Calculated properties

compound	system	theory	mean tellurium–amine nitrogen bond length [angstrom]	Te–oxo bond length (avg.) [angstrom]	average tellurium–hydroxide bond distance [angstrom]	count of donated hydrogen bonds to outer-sphere water	hydrogen-bond number NHB (donor: outer waters, acceptor: solute)
[TeO(C2H4NO2)(OH)4]⁻ anion in water	octahedral, singlet, ligand bound by 1 amine N; ligand, in any protonation state: glycinate	B3LYP-D4/C-PCM with 12 explicit outer waters	2.223	1.889	1.972	4	8